First-principles data

[HSE06 on r2SCAN geometries] In-Zn-O in the amorphous phase (In:Zn at. ratio 5:1), O atom (bonded to 2 In and 2 Zn; 3.17 Å from the defect) at an O vacancy (charge +2; the missing O was bonded to 2 In and 1 Zn; nearest metals Zn at 2.3 Å, In at 2.3 Å, In at 2.5 Å, Zn at 3.0 Å and Zn at 3.1 Å) (remark: such values missed their lab check; a learned potential made the glass; the sign means little, as η is near 1): electric quadrupole coupling constant C_Q of the O-17 nucleus = -1.16 MHz